Task: estimate the BEEF-vdW result for monoclinic Pd7AuAl8 intermetallic (space group Cm, #8) (remark: doubtful: the cell and its end members may not have kept one structure).
Answer: energy of mixing from AuAl and PdAl in the Pnma structure -5.860 meV/atom